Task: estimate the PBE+D3(BJ) result for In3Ga4AlS8 (P3m1) (on the lattice of In3Ga4AlSe8).
Answer: mean nearest-neighbour distance 2.467 angstrom and ⟨dNN⟩ (S site, 3-fold coordination) 2.467 angstrom

Task: estimate the LDA result for ordered Sn0.25Si0.75 (R-3m) (on the lattice of GeSi3).
Answer: mean nearest-neighbour distance 2.327 angstrom and ⟨dNN⟩ (Sn site, 4-fold coordination) 2.480 angstrom

Q: What does PBE give for Al4La (I4/mmm) (on the lattice of SrAl4)?
A: The mean nearest-neighbour distance is 2.801 angstrom and the ⟨dNN⟩ (La site, 16-fold coordination) is 3.502 angstrom.

Q: What does PBEsol give for AgCuCoSn (F-43m) (on the lattice of AgCuAuSn)?
A: The mean nearest-neighbour distance is 2.807 angstrom and the ⟨dNN⟩ (Co site, 8-fold coordination) is 2.807 angstrom.

Q: What does rev-vdW-DF2 give for GaGe2SbTe5 (P3m1) (+2.4% biaxial strain in the (0001) plane, other dimensions held)?
A: The mean nearest-neighbour distance is 2.961 angstrom, the shortest Sb–neighbor distance in the first coordination shell is 3.028 angstrom and the longest Sb bond length in the first coordination shell is 3.217 angstrom.

Q: What does PBE give for NbO5Ta (P2/m) (+2.25% biaxial strain in the (001) plane, other dimensions held)?
A: The mean nearest-neighbour distance is 1.867 angstrom, the shortest O–neighbor distance in the first coordination shell is 1.809 angstrom and the longest O bond length in the first coordination shell is 1.946 angstrom.

Q: What does r²SCAN give for BaK2MgO8P2 (P-3m1) (-1.5% biaxial strain in the (0001) plane, other dimensions held)?
A: The mean nearest-neighbour distance is 1.821 angstrom, the shortest Mg–neighbor distance in the first coordination shell is 2.081 angstrom and the longest Mg bond length in the first coordination shell is 2.081 angstrom.

Q: What does PBE give for TiZr2Zn (R-3m) (on the lattice of TiZr2Al)?
A: The mean nearest-neighbour distance is 2.942 angstrom and the ⟨dNN⟩ (Zn site, 8-fold coordination) is 2.958 angstrom.

Task: estimate the PBE result for rock salt InN (Fm-3m) (on the lattice of ScN).
Answer: mean nearest-neighbour distance 2.253 angstrom and ⟨dNN⟩ (In site, 6-fold coordination) 2.253 angstrom

Task: estimate the r²SCAN result for O2Zr (I41/amd) (on the lattice of NbO2).
Answer: mean nearest-neighbour distance 2.015 angstrom and ⟨dNN⟩ (Zr site, 6-fold coordination) 2.019 angstrom

Q: What does PBEsol give for NiCu4 (R-3m) (+1.2% shear strain between [1-100] and [0001])?
A: The mean nearest-neighbour distance is 2.481 angstrom, the shortest Ni–neighbor distance in the first coordination shell is 2.471 angstrom and the longest Ni bond length in the first coordination shell is 2.495 angstrom.

Q: What does PBEsol give for zinc blende CSn (+1.6% uniaxial strain along [110], other dimensions held)?
A: The mean nearest-neighbour distance is 2.186 angstrom, the shortest C–neighbor distance in the first coordination shell is 2.186 angstrom and the longest C bond length in the first coordination shell is 2.196 angstrom.

Task: estimate the PBE result for AgFeGa4Se8 (C2) (+4.5% shear strain between [010] and [100]).
Answer: mean nearest-neighbour distance 2.435 angstrom, shortest Ag–neighbor distance in the first coordination shell 2.633 angstrom and longest Ag bond length in the first coordination shell 2.645 angstrom

Q: What does PBEsol give for FePd2Pt (Pmmm) (on the lattice of FeCo2Pt)?
A: The mean nearest-neighbour distance is 2.512 angstrom and the ⟨dNN⟩ (Pd site, 12-fold coordination) is 2.565 angstrom.

Q: What does r²SCAN give for BaN8Si6 (Imm2) (+1.8% shear strain between [001] and [010])?
A: The mean nearest-neighbour distance is 1.783 angstrom, the shortest Si–neighbor distance in the first coordination shell is 1.667 angstrom and the longest Si bond length in the first coordination shell is 1.766 angstrom.

Q: What does LDA give for a free-standing 2D crystal of B2InN3 (+0.75% uniaxial strain in its plane, at right angles to a shortest lattice vector)?
A: The mean nearest-neighbour distance is 1.553 angstrom, the thickness d from the bottommost to the topmost atom is 0.000 angstrom, the shortest In–neighbor distance in the first coordination shell is 2.006 angstrom, the longest In bond length in the first coordination shell is 2.007 angstrom and the lateral strain ε_lat (in-plane) is -0.306 %.

Task: estimate the r²SCAN result for a sheet of Ta2W2MoS10.
Answer: mean nearest-neighbour distance 2.418 angstrom, thickness d from the bottommost to the topmost atom 3.112 angstrom, unit-cell parameter a 3.259 angstrom, b 28.23 angstrom and ⟨dNN⟩ (Ta site, 6-fold coordination) 2.453 angstrom

Task: estimate the PBEsol result for AlP (F-43m) (on the lattice of AlAs).
Answer: mean nearest-neighbour distance 2.460 angstrom and ⟨dNN⟩ (P site, 4-fold coordination) 2.460 angstrom

Q: What does PBE give for a sheet of WS2?
A: The mean nearest-neighbour distance is 2.428 angstrom, the thickness d from the bottommost to the topmost atom is 3.488 angstrom, the unit-cell parameter a is 3.202 angstrom, the b is 5.727 angstrom and the ⟨dNN⟩ (W site, 8-fold coordination) is 2.535 angstrom.

Q: What does PBEsol give for Cu2O (Pn-3m) (+2.4% biaxial strain in the (111) plane, other dimensions held)?
A: The mean nearest-neighbour distance is 1.868 angstrom, the shortest O–neighbor distance in the first coordination shell is 1.866 angstrom and the longest O bond length in the first coordination shell is 1.871 angstrom.

Task: estimate the PBE result for MgO4V2 (Imma) (+1.5% shear strain between [100] and [001]).
Answer: mean nearest-neighbour distance 1.940 angstrom, shortest V–neighbor distance in the first coordination shell 1.879 angstrom and longest V bond length in the first coordination shell 2.060 angstrom

Q: What does PBEsol give for CCrHf4N4 (R3m) (on the lattice of Hf4TiCN4)?
A: The mean nearest-neighbour distance is 2.216 angstrom and the ⟨dNN⟩ (Cr site, 6-fold coordination) is 2.136 angstrom.

Q: What does PBE give for Sb2SiZn (P3m1) (+3.6% uniaxial strain along [0001], other dimensions held)?
A: The mean nearest-neighbour distance is 2.639 angstrom, the shortest Si–neighbor distance in the first coordination shell is 2.618 angstrom and the longest Si bond length in the first coordination shell is 2.737 angstrom.

Q: What does PBE give for MgO3Zn2 (Cmc21) (+1.6% uniaxial strain along [010], other dimensions held)?
A: The mean nearest-neighbour distance is 2.005 angstrom, the shortest Mg–neighbor distance in the first coordination shell is 1.997 angstrom and the longest Mg bond length in the first coordination shell is 2.005 angstrom.

Task: estimate the r²SCAN result for HfN3Zr2 (P-3m1) (+2.4% uniaxial strain along [11-20], other dimensions held).
Answer: mean nearest-neighbour distance 2.264 angstrom, shortest Hf–neighbor distance in the first coordination shell 2.233 angstrom and longest Hf bond length in the first coordination shell 2.274 angstrom

Task: estimate the PBEsol result for AsSbSr3 (Pm-3m) (on the lattice of Ca3AsSb).
Answer: mean nearest-neighbour distance 2.937 angstrom and ⟨dNN⟩ (Sr site, 2-fold coordination) 2.712 angstrom

Q: What does PBE give for Pt2Ge (P63/mmc) (on the lattice of Co2Ge)?
A: The mean nearest-neighbour distance is 2.371 angstrom and the average distance from the Pt site to its first coordination shell is 2.566 angstrom.

Task: estimate the PBE result for AsBiMn2O6 (R3) (on the lattice of BiMn2SbO6).
Answer: mean nearest-neighbour distance 1.944 angstrom and ⟨dNN⟩ (As site, 3-fold coordination) 1.887 angstrom

Q: What does PBEsol give for manganotapiolite (MnO6Ta2) (on the lattice of MgTa2O6)?
A: The mean nearest-neighbour distance is 1.990 angstrom and the ⟨dNN⟩ (Mn site, 6-fold coordination) is 2.107 angstrom.

Task: estimate the PBEsol result for Cu2GaInSe4 (I-4) (+3% biaxial strain in the (100) plane, other dimensions held).
Answer: mean nearest-neighbour distance 2.477 angstrom, shortest Se–neighbor distance in the first coordination shell 2.442 angstrom and longest Se bond length in the first coordination shell 2.650 angstrom

Task: estimate the r²SCAN result for Cs2CdPbBr6 (P4/mmm) (+3% biaxial strain in the (100) plane, other dimensions held).
Answer: mean nearest-neighbour distance 3.074 angstrom, shortest Cd–neighbor distance in the first coordination shell 2.727 angstrom and longest Cd bond length in the first coordination shell 2.987 angstrom

Q: What does PBE give for S-phase Al2CuMg (+0.75% shear strain between [100] and [010])?
A: The mean nearest-neighbour distance is 2.547 angstrom, the shortest Al–neighbor distance in the first coordination shell is 2.513 angstrom and the longest Al bond length in the first coordination shell is 3.137 angstrom.